DFT results

Crystal; System; Theory; Remark; Quadrupole coupling C_Q of ¹¹⁵In [MHz]
low-density non-crystalline InGaZnO₄ (mass density 4.75 g/cm³); "In atom (bonded to 5 O; 2.84 Å from the defect) at an O vacancy (charge +2; the missing O was bonded to 2 In and 1 Ga; nearest metals Ga at 2.0 Å, In at 2.4 Å, Zn at 2.8 Å, Ga at 2.8 Å and In at 2.8 Å)"; LAK on r²SCAN geometries; "such values missed their lab check, which had only other elements; a learned potential made the glass; includes a lasting rearrangement of the glass"; 357